Calculated properties

Crystal	Space group	Functional	Remark	Alloy formation enthalpy from the P63mc parent compounds HgTe and CdTe [meV/atom]
Cd5 Hg1 Te6	P31m	revTPSS	doubtful: it includes the strain energy of another functional's geometry	2.080